Calculated properties

Calculations on a phosphorus dopant on a boron site (PB) in LuFe$_4$B [P6/mmm] (1 in 6) with hybrid DFT (HSE06) yield a net spin moment of the cell of 55.43 μB and a largest spin moment on one atom of 2.952 μB.
Calculations on Na substituting for Ca in a sheet of CaFAt (1 in 8) with HISS (remark: doubtful) yield a net spin moment of the cell of 0.500 μB and a largest spin moment on one atom of 0.061 μB.
With DFT (r2SCAN), we obtain for a neutral Sb vacancy (next to 1 Al and 3 Ga) in Ga3AlP2Sb2 [Pm] (32-atom cell) a net spin moment of the cell of 1 μB and a largest spin moment on one atom of 0.179 μB.
Calculations on Sb substituting for Se (next to 2 Hg and 2 Zn) in HgZn2SSe2 [Cm] (1 in 12) with DFT-PBEsol (remark: doubtful) yield a net spin moment of the cell of 0.327 μB and a largest spin moment on one atom of 0.057 μB.